DFT results

P42/nmc tetragonal Hf0.25Zr0.75O2, Sr on 6.25% of cation sites, compensating O vacancies on 3.12% of O sites, stress-free, one quasi-random Zr23Hf7Sr2O62 cell; r2SCAN+rVV10 (remark: the tetragonal cell is distorted, and is tetragonal only on average; nearer to cubic than to tetragonal); mean Born effective charge of Sr 2.56 e; mean Born effective charge of Zr 5.40 e; mean Born effective charge of Hf 5.27 e; mean Born effective charge of O -2.68 e